gaseous MoCl2(OH)⁻, anion of: dichloro(hydroxo)molybdenum by ωB97M-V//ωB97X-D3(BJ) => 2S+1 (ground state) 5
formation of SiI<sub>2</sub>N(C(CH<sub>3</sub>)(NCH<sub>3</sub>))(CH<sub>3</sub>)* and I* from SiI<sub>3</sub>N(C(CH<sub>3</sub>)(NCH<sub>3</sub>))(CH<sub>3</sub>)* on the Si-terminated (011) facet of RhSi in the MnP structure (indexed with b < a < c) by optB88-vdW//rev-vdW-DF2 (remark: not checked against measurements; a lower, chelated state may have been missed) => Δ<sub>r</sub>E for separately adsorbed species -1.89 eV
Cl substituting for Cu at the coincidence interface of Al-terminated θ-CuAl2(001) with O-terminated α-quartz SiO2(0001), one solute atom per 1.08 nm², matched at 3:5 surface cells, rotated by 15°, SiO2 strained by 3.5% and -0.4% by GGA-PBEsol (remark: not checked against measurements; an idealized interface, with no sites tried inside the SiO2; the partner has distorted; a lower structure may exist; the solute relaxes over 1 Å off that site) => segregation energy at the most stable site, relative to a substitutional site in bulk CuAl<sub>2</sub> (negative = favorable segregation) -3.08 eV
amorphous InGaO_x (In/Ga = 1/1), In atom (with a share of the trapped electrons; neighbours O at 2.18, 2.22, 2.34, 2.35 and 2.51 Å; nearest metal Ga at 3.11 Å; 2.2 Å from the defect) at an O vacancy holding one H (charge -1; as H on metal; the missing O was bonded to 1 In and 2 Ga; nearest metals Ga at 1.9 Å, Ga at 2.0 Å, In at 2.2 Å, In at 3.1 Å and Ga at 3.2 Å) by r2SCAN meta-GGA (remark: not checked against measurements; a learned potential made the glass; it may ionize in a larger cell; metals trap two of the electrons, and in HSE06 such forms are almost never as stable as charge +1; without the cell's charged background, about 0.2 eV higher per unit of positive charge; with the core hole its sign may differ) => initial-state ΔBE(In 1s) vs. the In mean in the defect-free film 0.24 eV, defect-induced initial-state shift in the In 1s binding energy of the same atom 0.03 eV
gas-phase reaction CH3CH2SH + cyclo[CH2SiH2CH2SiH2] → CH3CH2SSiH2CH2SiH2CH3, second reactant: a molecular model of a carbosilane ring of two Si; surface modeled: a low-k organosilicate by PBE0-D3(BJ)//ωB97X-D3(BJ) (remark: not checked against measurements) => Δ<sub>r</sub>H(298 K) -139.8 kJ/mol
gas-phase reaction Cu(NEt2) → Cu(NHEt) + C2H4 by ωB97M-V//PBE0-D3(BJ) (remark: not checked against measurements) => ΔH<sub>rxn</sub> at 298 K 80.3 kJ/mol, Gibbs free energy of reaction at 298 K and 1 bar 31 kJ/mol, Gibbs free energy of reaction at 500 K and 1 bar -4 kJ/mol, Gibbs free energy of reaction at 700 K and 1 bar -38 kJ/mol
a-Al<sub>2</sub>O<sub>3</sub> (7.2 OH/nm²), reaction [C5H7O2]* + Mo(C6H6)2 → [C5H7O2]Mo(C6H6)* + C6H6 at a full inhibitor layer of acetylacetone (enol) (bound by Hacac + OH* → C5H7O2* + H2O; 3.6 per nm²), less one molecule per cell,, in-plane cell area 1.11 nm², pressure of the gas 10 Pa by transition-state theory on r2SCAN+rVV10 (remark: not checked against measurements; a lower path may exist; an unconfirmed saddle; one patch of a glass that a learned potential made; the slab has a lower form; with estimated vibrations) => E<sub>a</sub>(from adsorbed state, 250 °C) in the Arrhenius rate law 2.27 eV, log₁₀ of the Arrhenius prefactor for the surface reaction starting from the adsorbed state, in s⁻¹, at 250 °C 13.5, log10(k/s⁻¹) from the adsorbed state at 250 °C -8.4, log10 of the back-reaction rate constant in s⁻¹ at 250 °C 0.1
the reaction CH3* → CH2* + H* on Sc/Si-terminated ScSi(010) (axes c < a < b) by harmonic transition-state theory on rev-vdW-DF2 (remark: this method missed its lab check on barriers; the program warned about an electronic state) => log10 k<sub>fwd</sub> (s⁻¹) at 200 °C -2.8, log10 k<sub>fwd</sub> (s⁻¹) at 300 °C -0.1, log10 k<sub>fwd</sub> (s⁻¹) at 400 °C 1.8, log10 of the reverse rate constant in s⁻¹ at 300 °C, per site at unit coverages 4.5